Computed values

With DFT-r2SCAN, we obtain for triclinic InCdRbIBr5 [P1] (remark: doubtful: the cell and its end members may not have kept one structure) an energy of mixing from RbCdInBr6 and RbCdInI6 in the P312 structure of -1.565 meV/atom.